DFT results

1. CoSn<sub>15</sub>Te<sub>16</sub> in P1, triclinic: r2SCAN+rVV10 formation energy -0.24 eV/atom
2. Zn<sub>15</sub>SnSi<sub>8</sub>O<sub>32</sub> in P1, triclinic: r2SCANh formation energy -2.24 eV/atom
3. ZrCu4Ag in F-43m: r2SCAN formation energy -0.16 eV/atom
4. TlInSe in P31m, trigonal: r2SCAN+rVV10 formation energy -0.41 eV/atom
5. Ca7Cu16ZnS16 in C2: r2SCAN formation energy -1.00 eV/atom
6. CaAgAsO<sub>4</sub> in Pnma, orthorhombic: r2SCAN formation energy -1.83 eV/atom
7. Ti2VIn in Cmcm: r2SCAN+rVV10 formation energy -0.17 eV/atom
8. Ni<sub>7</sub>ZnP<sub>2</sub> in I4/mmm, tetragonal: r2SCAN formation energy -0.39 eV/atom
9. Zr3Zn2O in P4132: r2SCAN formation energy -1.13 eV/atom
10. epsilon-silver vanadium oxide: r2SCAN formation energy -2.12 eV/atom
11. Ba<sub>2</sub>Rh<sub>3</sub> in Cmce, orthorhombic: r2SCAN formation energy -0.20 eV/atom
12. CaMg2As2 in P-3m1: r2SCAN formation energy -1.14 eV/atom